Computed values

Mg2Cd4Se2S3Te (Cm)
functional: PET-OMAD-S (machine-learned potential)
enthalpy of formation: -0.76 eV per atom

Ga2AlN2P (#44)
functional: PET-MAD-S 1.6 (machine-learned potential)
enthalpy of formation: -0.64 eV per atom

Co3Si2 (P-3m1)
functional: r²SCAN
remark: doubtful: it includes the strain energy of another functional's geometry
enthalpy of formation: -0.31 eV per atom

Ba3Mg2 (#123)
functional: MS-PBEl
remark: doubtful: it includes the strain energy of another functional's geometry
enthalpy of formation: -0.03 eV per atom

MnTe4 (#124)
functional: PET-OMat-S (machine-learned potential)
remark: not the ground state
enthalpy of formation: -0.01 eV per atom

Fr3K2AgSbP (#160)
functional: r²SCAN
enthalpy of formation: -0.41 eV per atom

Ga8AsP3Sb4 (#12)
functional: r²SCAN
enthalpy of formation: 0.01 eV per atom

RbCdInI4Br2 (#5)
functional: GGA-PBEsol
enthalpy of formation: -1.01 eV per atom

W2Si (#162)
functional: HSE
remark: doubtful: it includes the strain energy of another functional's geometry
enthalpy of formation: 0.63 eV per atom

Co3NiB4 (#8)
functional: optPBE-vdW
enthalpy of formation: -0.31 eV per atom

TiCoAl2 (#166)
functional: HSE
remark: doubtful: it includes the strain energy of another functional's geometry
enthalpy of formation: -0.23 eV per atom

Co7PdNi2 (#156)
functional: r²SCAN
enthalpy of formation: 0.02 eV per atom

NbPtAu (Cmcm)
functional: SevenNet-l3i5 (machine-learned potential)
enthalpy of formation: -0.45 eV per atom

Li5AgV2S6Se2 (#8)
functional: r²SCAN
enthalpy of formation: -1.12 eV per atom

MnNi5 (#65)
functional: vdW-DF2
remark: doubtful: it includes the strain energy of another functional's geometry
enthalpy of formation: -0.01 eV per atom

Ir4Sb3AsS4 (R3)
functional: GGA-PBEsol
enthalpy of formation: -0.56 eV per atom

Cd2SnPbP3Sb (#1)
functional: LDA
remark: doubtful: it includes the strain energy of another functional's geometry
enthalpy of formation: 0.05 eV per atom

Hf6TeS (I222)
functional: GGA-PBEsol
enthalpy of formation: -0.57 eV per atom

K4ZnP2 (R-3m)
functional: rSCAN
remark: doubtful: it includes the strain energy of another functional's geometry
enthalpy of formation: -0.51 eV per atom

Ni5Pt3Si4 (#121)
functional: mBEEF
enthalpy of formation: -0.58 eV per atom

Nb8TaAl3Mo4 (#221)
functional: r²SCAN
enthalpy of formation: -0.14 eV per atom

Y4Ni2Si3Ge (#8)
functional: GGA-PBEsol
enthalpy of formation: -0.89 eV per atom

CuFeSb (#160)
functional: SevenNet-l3i5 (machine-learned potential)
enthalpy of formation: 0.13 eV per atom

Al5As3Sb2 (Imm2)
functional: r²SCAN
enthalpy of formation: -0.46 eV per atom